Computed values

Compound & Space group & Case & Method & Remark & Result & measured \\
\hline
hexagonal CoTiB & P-62m & element: B & r²SCAN & - & main component Vzz of the boron EFG tensor -0.29 10²¹ V/m²; ηQ(B) 0.00; ¹¹B quadrupolar coupling constant 0.28 MHz; boron-11 quadrupole resonance frequency ν_NQR 0.14 MHz & - \\
KSb2F11 & P-1 & - & r²SCAN & - & density ρ 4.01 g/cc; decomposition energy ΔEd (compound minus competing phases) -2 meV atom⁻¹; energy of cohesion 3.73 eV/atom & - \\
Ni4Sn3Sb3As6 & R3 & no spin & r²SCAN & - & formation energy per atom -0.18 eV/atom & - \\
rhombohedral Au3Cu3Ge & R-3m & - & r²SCAN & - & net magnetization 0.00 μB per atom & - \\
trigonal BeMg2P2 & P3m1 & - & LAK & - & cell volume per atom 17.6 Å^3/atom & - \\
orthorhombic AlKSeCl2 & Ima2 & - & r²SCAN & - & cell volume per atom 30.0 Å^3/atom & - \\
cubic GaNbRh2 & Fm-3m & - & r²SCAN & - & maximum local moment m_max 0.39 μB; spontaneous magnetization 0.21 T; Fermi-level spin polarization magnitude 14 %; energy of the lowest non-ferromagnetic order relative to the ferromagnetic state 6 meV per magnetic atom & - \\
LiErTe2 & R-3m & - & HSE & 4f levels left out & theoretical electronic band gap 1.54 eV & - \\
Ta2MnFe & P4/mmm & - & r²SCAN & - & density ρ 13.82 g/cc; decomposition energy ΔEd (compound minus competing phases) 33 meV atom⁻¹; energy of cohesion 6.03 eV/atom; DOS(EF) 0.61 per eV per atom & - \\
cubic FeTcZr2 & Fm-3m & - & r²SCAN & - & cell volume per atom 17.2 Å^3/atom & - \\
monoclinic Cr5Li13O18 & C2/c & - & r²SCAN+U & - & theoretical min. direct gap 0.60 eV & - \\
rhombohedral BiKTe2 & R-3m & - & HSE & - & theoretical electronic band gap 1.65 eV & - \\
rhombohedral CrLiBr3 & R3c & - & r²SCAN+rVV10 & - & net magnetization 0.80 μB per atom & - \\
CeFe3Rh12 & I4/mmm & - & r²SCAN & - & maximum local moment m_max 3.43 μB; spontaneous magnetization 0.64 T; Fermi-level spin polarization magnitude 9 %; energy of the lowest non-ferromagnetic order relative to the ferromagnetic state 11 meV per magnetic atom & - \\
Mn5Co4B3 & Amm2 & - & r²SCAN & - & maximum local moment m_max 3.58 μB; spontaneous magnetization 2.05 T; Fermi-level spin polarization magnitude 10 %; energy of the lowest non-ferromagnetic order relative to the ferromagnetic state 9 meV per magnetic atom & - \\
ZrCl & P-3m1 & - & rev-vdW-DF2 & - & formation energy per atom -1.39 eV/atom & ZrCl (R-3m): formation enthalpy = -63 kcal/mol (single crystal, 298.15 K) \\
full-Heusler PbHgBa2 & - & - & r²SCAN & - & formation energy per atom -0.74 eV/atom & - \\
hexagonal Mn2Gd2I & P6_3/mmc & - & GGA-PBE & - & formation energy per atom -0.39 eV/atom & - \\
delafossite cuprous ferrite & R-3m & - & r²SCAN+U & - & formation energy per atom -1.26 eV/atom & formation enthalpy = -127.3 kcal/mol, or -1.38 eV/atom (single crystal, 298 K) \\
Heusler Ni2ZrIn & Fm-3m & - & GGA-PBE & - & net magnetization 0.00 μB per atom & - \\
orthorhombic Pd2MnF6 & Aea2 & - & r²SCAN+U & - & cell volume per atom 13.2 Å^3/atom & - \\
orthorhombic barium cuprate & Cmcm & - & r²SCAN & - & maximum local moment m_max 0.47 μB; spontaneous magnetization 0.00 T; energy of the lowest non-ferromagnetic order relative to the ferromagnetic state -72 meV per magnetic atom & - \\
K2Ba4Nb2O9(O2) & P1 & - & r²SCAN & - & net magnetization 0.00 μB per atom & - \\
monoclinic ordered AuGa0.5Al0.5 & P2_1/m & - & r²SCAN & - & modulus of rigidity 31 GPa; Young's modulus 85 GPa & - \\